Simulation summary

formula; symmetry; system; method; remark; result
MgCu2In; P63/mmc; -; hybrid DFT (HSE06); -; computed energy band gap 0.00 eV
BaPbTa2O6; Cmmm; -; DFT (r2SCAN); -; "lattice parameter a 5.760 Å; unit-cell parameter b 5.769 Å; lattice constant c 8.159 Å"
LaMnF5; C2/c; scandium substituting for lanthanum, 1 in 4; r2SCAN+rVV10; not the ground state; "total spin moment ms of the cell 20 μB; largest local spin magnetic moment μ_spin 4.394 μB"
Nb5Au; P2/m; -; DFT (r2SCAN); -; "lattice parameter a 4.646 Å; unit-cell parameter b 3.395 Å; lattice constant c 7.136 Å; mass density 10.32 g/cc; mean nearest-neighbor separation 2.802 Å; mean Au–neighbor distance (14 nearest neighbors) 3.041 Å"
Ti2CAs; R-3m; (11-20) surface, 6.3 Å film; hybrid DFT (HSE06); doubtful: it includes the strain energy of another functional's geometry; E_surf 1.98 J m⁻²
Ba2Sr8Mg; C2/m; -; HSEsol; -; computed energy band gap 0.00 eV
Sr3CaAu2O4Cl2; Pm; -; DFT (r2SCAN); -; energy of mixing ΔE_mix (reference states: Ca2AuO2Cl and Sr2AuO2Cl, both in space group R-3m) 7.360 meV atom⁻¹
BaCuSbSe3 (010); P21/m; 8.2 Å film; TASK; -; ionization potential 3.98 eV
MnFeBr4; R-3m; selenium substituting for bromine (next to 3 Mn), 1 in 16; r2SCAN+rVV10; -; "spin polarization ratio near the Fermi energy -30.25 %; total spin moment ms of the cell 35.29 μB; largest local spin magnetic moment μ_spin 4.585 μB"
TiPd6In; P4/mmm; -; DFT-LDA; -; near-Fermi-level density of states (DOS, window half-width ≈ 0.4 eV) 0.517 states/eV per atom
NbS2; -; Se substituting for S in a sheet, 1 in 24; hybrid DFT (HSE06); -; near-Fermi-level density of states (DOS, window half-width ≈ 0.4 eV) 0.111 states/eV per atom
ordered Hf0.25Ti1.75N; Imm2; neutral nitrogen vacancy (site 3 of 3), 36-atom cell, from the pure elements; mBEEF; doubtful: it includes the strain energy of another functional's geometry; formation energy 4.29 eV
ZrAuZn2 (110); Fm-3m; 4.5 Å film; DFT (PBEsol); -; workfunction 4.14 eV
Sc2PBi (11-20); R-3m; 3.8 Å film; DFT (r2SCAN); -; electron affinity (EA) 3.98 eV
CrCoPt2; P4/mmm; neutral Co vacancy, 32-atom cell; DFT (PBEsol); doubtful; "near-Fermi-level density of states (DOS, window half-width ≈ 0.4 eV) 1.021 states/eV per atom; spin polarization ratio near the Fermi energy 76.81 %; total spin moment ms of the cell 10.4 μB; largest local spin magnetic moment μ_spin 2.625 μB"
SrZnOTe (11-20); P63mc; 10.4 Å film; DFT (PBEsol); -; electron affinity (EA) 2.31 eV